- calcium titanium fluoride CaTiF6, (001)-cut slab, thickness ~8 Å, Cl replacing the outermost F atoms: HSE06 hybrid DFT electron affinity 4.36 eV
- Hf2GeAs3 in P-4m2, V_As× defect (8-fold site), 24 atoms per supercell, pure elements as reference: DFT-LDA (remark: doubtful: it includes the strain energy of another functional's geometry) formation energy 1.69 eV
- (110) intermetallic CoNi5 surface in P4/mmm, 5.2 Å thick layer: GGA-PBEsol mean distance to the nearest neighbour 2.411 Å, distance between the film's outermost nuclei 3.392 Å, shortest distance between two atoms 2.408 Å
- Fe2NiAs in I-4, (100) surface, 9.1 Å film: r2SCAN meta-GGA density of states within about 0.2 eV of the Fermi level 0.688 states/eV per atom, spin polarisation near the Fermi level -42.47 %, largest spin moment on one atom 2.961 μB
- Ti5Cu2Ni in I4/mmm: HSE06 hybrid DFT (remark: doubtful: the cell and its end members may not have kept one structure) energy of mixing from Ti5Ni3 and Ti5Cu3 in the Im-3m structure 4.603 meV/atom
- (10-10) intermetallic MgYAu2 surface in P6_3/mmc, 4.0 Å thick layer: r2SCAN+SOC (remark: doubtful: it includes the strain energy of another functional's geometry) surface energy 1.46 J/m2
- Ta3NbW2Ru2 in Pmm2, neutral W-on-Ta antisite (site 1 of 3), 32-atom cell, from the pure elements: r2SCAN+SOC (remark: doubtful: it includes the strain energy of another functional's geometry) formation energy 0.98 eV
- AgNa2AsS4 in Pmn2_1: M08-HX onset of strong absorption (10 per μm) 5.417 eV, reflectance at 589 nm 10.32 %, refractive index at 589 nm 1.947, refractive index at 193 nm 2.155, extinction coefficient at 193 nm 0.379
- potassium lithium scandium chloride K2LiScCl6 in I4/m, Cs_K defect, 1-in-10 replacement: PET-OMat-S+D3(BJ) (machine-learned potential) substitution energy -0.10 eV
- Zr2La2GeO9 in C2/m, Ge_Zr× defect (site 1 of 2), 28 atoms per supercell, pure elements as reference: HSE06 hybrid DFT (remark: doubtful: it includes the strain energy of another functional's geometry) formation energy 5.42 eV
- (010) BaCaCdAsBi surface in Cmc2_1, 9.3 Å thick layer: SCAN+rVV10 electron affinity 2.24 eV
- Ti5C3P2 in R-3m, P_C× defect (site 2 of 2), periodic cell with 40 atoms: r2SCAN meta-GGA mean outward shift of the defect site's first shell of neighbours 0.130 Å, largest shift of a host atom 0.140 Å